First-principles data

According to r2SCAN+U, rhombohedral CuBe<sub>3</sub>CoO<sub>5</sub> (R3m, rhombohedral) has a formation energy per atom of -2.24 eV atom⁻¹.
According to HSE, orthorhombic KCuTe<sub>2</sub>Se<sub>2</sub> (P2<sub>1</sub>2<sub>1</sub>2<sub>1</sub>, orthorhombic) has a calculated lowest direct bandgap of 1.47 eV and a calculated band-gap energy (incl. SOC) of 1.34 eV.
According to anisotropic Eliashberg theory in r2SCAN, Ti3TcZn (I4mm) (spin-orbit: if heavy) has an anisotropic Eliashberg T<sub>c</sub> (r2SCAN, with any spin-orbit correction) of 2.2 K.
According to r2SCAN+U, monoclinic Mn<sub>5</sub>Ti<sub>3</sub>Ge<sub>2</sub>O<sub>20</sub> (P2/m, monoclinic) has a volume per atom of 9.6 A^3/atom.
According to r2SCAN, from the optical spectrum, Cu3In7 (Im-3m) has an intraband plasma frequency of 5.53 eV.
At the r²SCAN level, hexagonal GaAl<sub>6</sub>Sb<sub>7</sub> (P6<sub>3</sub>, hexagonal) shows a formation energy per atom of -0.26 eV atom⁻¹.
According to r²SCAN, tetragonal Li<sub>2</sub>Ti<sub>3</sub>Pd<sub>2</sub>AuIn<sub>2</sub>Al(1 0 3) surface (I-4m2, tetragonal) has a γ<sub>surf</sub> of 1.48 J/m^2.
At the GGA-PBEsol level, rhombohedral KLa<sub>5</sub>Ti<sub>5</sub>O<sub>18</sub> (R3, rhombohedral) shows a modulus of rigidity (G) of 81 GPa and a Young's modulus of 210 GPa.
At the Meep, on r2SCAN with the gap of HSE06 level, Ga3Al7Se15 (Cm) (gap: HSE06) shows a mask-induced best-focus difference between two pitches of 8.1 nm and an image contrast of the mask's dense lines of 99.8 %.
At the r²SCAN level, rhombohedral Co<sub>6</sub>Ni<sub>9</sub>Ga(40-41) surface (R-3m, rhombohedral) shows an E<sub>vac</sub> − E<sub>F</sub> of 4.92 eV.
At the Boltzmann equation in r2SCAN+rVV10, with Zn's mass set to 9 level, ZnSiS3 (C2221) (temperature: 300, mass of: Zn, mass: 9.0) shows a coherence fraction κ<sub>C</sub>/(κ<sub>P</sub> + κ<sub>C</sub>) at 300 K from r2SCAN BTE calculations with one element's mass modified of 0.67 %, a relative weight of four-phonon processes in the scattering of heat-conducting phonons at 300 K after changing the mass of one atomic species (r2SCAN Boltzmann transport) of 6.4 %, a phonon MFP at 50% κ<sub>L</sub> accumulation at 300 K from the r2SCAN BTE with the atomic mass of one element modified of 101.9 nm, a κ<sub>L</sub> along a at 300 K (BTE, r2SCAN, one element's mass modified) of 18.16 W/m-K, a r2SCAN lattice thermal conductivity κ<sub>lat</sub> in the b direction at 300 K from the Boltzmann transport equation with one element's mass altered of 9.62 W/m-K and a phonon thermal conductivity in the c direction at 300 K from the BTE with r2SCAN force constants and one element assigned a different mass of 18.92 W/m-K.
According to r2SCAN+U, UWO6 (P4) (remark: without LO-TO splitting) has a highest optical phonon frequency at Γ of 936 cm⁻¹.
At the r²SCAN level, orthorhombic ordered BeGe<sub>0.5</sub>Si<sub>0.5</sub>N<sub>2</sub> (C222<sub>1</sub>, orthorhombic) shows a volume per atom of 9.1 A^3/atom.
According to r2SCAN+rVV10, orthorhombic Ca<sub>2</sub>PbS<sub>3</sub> (Cmcm, orthorhombic) has a bulk modulus B of 62 GPa.
At the HSE level, tetragonal TlPb<sub>4</sub>LaSe<sub>6</sub> (I4<sub>1</sub>/amd, tetragonal) shows a calculated bandgap energy of 0.72 eV.
At the r2SCAN+rVV10, without spin-orbit coupling, over all directions level, hexagonal WTeSe (P6<sub>3</sub>mc, hexagonal) shows an average electron effective mass of 0.50 m_0.